Computed values

Calculations on a-HfO2/a-In2O3 interface with a nearby oxygen vacancy (5.4 Å into the amorphous HfO2 from interface 1, total charge 0, reaction: the O vacancy + H2 → 2 H on its cations) with RPBE (remark: one path at one site in one model; may include a change elsewhere in the stack; not checked against measurements) yield a final-state energy, EFS, with the bare neutral site and H2 in the gas phase as the energy zero of -0.45 eV.

With RPBE, we obtain for an O vacancy near the interface between monoclinic HfO2(001) and amorphous SiO2, HfO2 on top (2.5 Å into the monoclinic HfO2 from interface 1, total charge 0, reaction: among the atoms of the O vacancy + H2, a step that breaks Hf-H and forms Hf-H and Hf-H) (remark: one path at one site in one model; the path dips below its end; the products have a lower arrangement; not checked against measurements) a final-state energy, EFS, with the bare neutral site and H2 in the gas phase as the energy zero of -0.27 eV.

With HISS, we obtain for an O vacancy near the interface of amorphous ZrO2 on amorphous Al2O3 (0.1 Å into the amorphous Al2O3 from interface 1, total charge 0, reaction: the O vacancy + H2 → 2 H on its cations) (remark: one path at one site in one model; the H2 is bound to the site; not checked against measurements) a final-state energy, EFS, with the bare neutral site and H2 in the gas phase as the energy zero of -0.83 eV.